Simulation summary

bixbyite indium oxide (space group Ia-3, #206), Ti_In-O_i complex, charge 0, spin 1/2, on the In site with 6 O at a mean 2.19 Å, about C1 symmetry, nucleus: In with 6 O at 2.13 to 2.25 Å, 3.03 Å from the atom with the most spin by DD-PBE0 on HSE06 geometries (remark: this charge is never the stable one) -> indium-115 quadrupole coupling constant eQV_zz/h 139 MHz, integrated spin magnetization in the atom's Voronoi volume -0.003 electrons
ZnGaInO4 (space group P2/m, #10), Tc incorporated on the Ga sublattice, Ga and Zn ordered in rows, charge +3, spin 1/2, about Cs symmetry, nucleus: In with 6 O at 2.11 to 2.37 Å, 3.7 Å from the atom with the most spin, mean of 2 alike by hybrid DFT (HSE06) (remark: the sign means little, as η is near 1) -> indium-115 quadrupole coupling constant eQV_zz/h 188 MHz, quadrupolar asymmetry parameter ηQ 0.90